DFT results

According to phonons alone in PBEsol, at 300 K, ZnSrGe (No. 194) has a 300 K mean free path of conduction electrons of 10.3 nm.

According to phonons alone in PBEsol, at 300 K, In₅RhAc (No. 123) has a 300 K mean free path of conduction electrons of 11.9 nm.

According to phonons alone in PBEsol, at 300 K, ordered Li₂MgGa₀.₅Al₀.₅ (No. 115) has a 300 K mean free path of conduction electrons of 14.2 nm.

According to phonons alone in PBEsol, at 300 K, Au₄YSi₂ (No. 65) has a 300 K mean free path of conduction electrons of 8.6 nm.

According to phonons alone in PBEsol, at 300 K, NbPt2 (Immm) has a 300 K mean free path of conduction electrons of 9.2 nm.

At the phonons alone in r2SCAN, at 300 K level, Zr5C3S (P63mc) shows a 300 K mean free path of conduction electrons of 8.3 nm.

According to phonons alone in PBEsol, at 300 K, PbInNi₃S₂ (No. 166) has a 300 K mean free path of conduction electrons of 5.6 nm.

According to phonons alone in PBEsol, at 300 K, LiOsPt2 (P-6m2) has a 300 K mean free path of conduction electrons of 8.5 nm.